DFT results

| Crystal | Symmetry | experiment | Theory | Result |
|---|---|---|---|---|
| ZrTi2Al4 | I4/mmm | - | DFT (r2SCAN) | mass density 4.078 g/cm^3; ⟨d_NN⟩ 2.671 Å; a-axis length 6.688 Å; lattice constant c 5.368 Å; mean bond length between the Zr site and its 4 nearest neighbours 2.882 Å |
| BiSBr | P3m1 | BiSBr (Pnma): density = 6.83 g/cm³ (298 K, X-ray) | r²SCAN+D3(BJ) | mass density 5.946 g/cm^3; ⟨d_NN⟩ 2.832 Å; a-axis length 4.054 Å; lattice constant c 6.297 Å; mean bond length between the Bi site and its 3 nearest neighbours 2.724 Å |
| CsMgAs | C2/m | - | DFT (r2SCAN) | mass density 3.711 g/cm^3; ⟨d_NN⟩ 3.024 Å; a-axis length 19.68 Å; cell parameter along the b axis 4.573 Å; lattice constant c 4.616 Å; angle β between the conventional lattice vectors a and c 90.09 deg |
| Al3Zr | P4/mmm | Al3Zr (tetragonal, I4/mmm): density = 4.1 g/cm³ | DFT (r2SCAN) | mass density 4.035 g/cm^3; ⟨d_NN⟩ 2.887 Å; a-axis length 2.887 Å; lattice constant c 8.499 Å; mean bond length between the Al site and its 12 nearest neighbours 2.914 Å |
| Al3NiRhIrZr3 | P-6 | - | DFT (r2SCAN) | mass density 7.800 g/cm^3; ⟨d_NN⟩ 2.619 Å; a-axis length 7.100 Å; lattice constant c 3.455 Å; mean bond length between the Rh site and its 9 nearest neighbours 2.755 Å |
| CsNaLa2O4 | P-6m2 | - | DFT (r2SCAN) | mass density 5.484 g/cm^3; ⟨d_NN⟩ 2.569 Å; a-axis length 3.707 Å; lattice constant c 12.66 Å; mean bond length between the Na site and its 6 nearest neighbours 2.709 Å |
| Al3CuNi2 | Cmmm | - | DFT (r2SCAN) | mass density 6.000 g/cm^3; ⟨d_NN⟩ 2.481 Å; a-axis length 4.070 Å; cell parameter along the b axis 12.22 Å; lattice constant c 2.914 Å; mean bond length between the Ni site and its 14 nearest neighbours 2.665 Å |
| HfY2C3 | I4/mmm | - | DFT (r2SCAN) | mass density 7.268 g/cm^3; ⟨d_NN⟩ 2.366 Å; a-axis length 3.478 Å; lattice constant c 14.82 Å; mean bond length between the C site and its 6 nearest neighbours 2.464 Å |
| As4SOSe4 | Cm | - | r²SCAN+D3(BJ) | mass density 4.770 g/cm^3; ⟨d_NN⟩ 2.274 Å; a-axis length 14.01 Å; cell parameter along the b axis 3.610 Å; lattice constant c 9.249 Å; angle β between the conventional lattice vectors a and c 98.91 deg |
| TaAlO4 | F-43m | TaAlO4 (alumotantite, Pbcn): density = 7.47 g/cm³ | hybrid DFT (HSE06) | mass density 3.199 g/cm^3; ⟨d_NN⟩ 1.760 Å; a-axis length 8.265 Å; mean bond length between the Ta site and its 4 nearest neighbours 1.834 Å |
| LuHBrI | P63mc | - | HSE06+D3 | mass density 6.693 g/cm^3; ⟨d_NN⟩ 2.585 Å; a-axis length 3.828 Å; lattice constant c 14.96 Å; mean bond length between the Lu site and its 3 nearest neighbours 2.211 Å |
| CuCd5 | Pmmm | - | DFT (r2SCAN) | mass density 8.802 g/cm^3; ⟨d_NN⟩ 2.874 Å; a-axis length 2.998 Å; cell parameter along the b axis 3.356 Å; lattice constant c 11.73 Å; mean bond length between the Cd site and its 12 nearest neighbours 3.076 Å |
| NbHfCo4Si4 | Cmmm | - | DFT (r2SCAN) | mass density 8.026 g/cm^3; ⟨d_NN⟩ 2.332 Å; a-axis length 5.162 Å; cell parameter along the b axis 9.618 Å; lattice constant c 5.163 Å; average bond length from Hf to its 16 closest atoms 2.926 Å |
| C54 NbSi2 | Fddd | NbSi2 (hexagonal, P6222): density = 5.7 g/cm³ (298 K) | DFT (PBEsol) | mass density 5.719 g/cm^3; ⟨d_NN⟩ 2.545 Å; a-axis length 4.774 Å; cell parameter along the b axis 8.384 Å; lattice constant c 8.653 Å; mean bond length between the Nb site and its 10 nearest neighbours 2.705 Å |
| AlIn3N4 | P-43m | - | DFT (r2SCAN) | mass density 6.284 g/cm^3; ⟨d_NN⟩ 2.008 Å; a-axis length 4.834 Å; average bond length from Al to its 4 closest atoms 1.917 Å; average bond length from In to its 4 closest atoms 2.158 Å |
| VO2 | Fm-3m | VO2 (monoclinic, P21/c): density = 4.65 g/cm³ (X-ray density) | DFT (r2SCAN) | mass density 5.270 g/cm^3; ⟨d_NN⟩ 2.040 Å; a-axis length 4.711 Å; mean bond length between the V site and its 8 nearest neighbours 2.040 Å |